Computed values

PBEsol gives tetragonal Zn2GaPN4 (I-4, No. 82) (+1% (001) biaxial strain) a calculated smallest direct gap of 2.875 eV.